DFT results

| Compound | System | Functional | Remark | Copper 2p3/2 electron binding energy below the Fermi level after calibration against a single experimental peak [eV] | XPS chemical shift of Cu 2p3/2 from the substrate component [eV] | Cu 2p3/2 BE shift from the substrate line (initial-state part only) [eV] | ΔBE_final(Cu 2p3/2) vs. substrate peak [eV] |
|---|---|---|---|---|---|---|---|
| bare Cu(111) surface | surface Cu atom (bonded to 9 Cu, and to O of the adsorbate; 0.1 Å above the adsorbate-free surface's top heavy atom) beside intact adsorbed H2O2, coverage 1.14 × 10¹⁴ cm⁻² | r2SCAN ΔSCF on r2SCAN+rVV10 geometries | at best metastable, as a reacted form is lower | 932.45 | -0.35 | -0.34 | -0.01 |